DFT results

DFT-r2SCAN gives AuInBi (R-3m, rhombohedral) a density of states within about 0.2 eV of the Fermi level of 0.348 states/eV per atom.
DFT-r2SCAN gives the (100) surface of NpOSe (P4/nmm) (5.7 Å film) an electron affinity of 4.65 eV.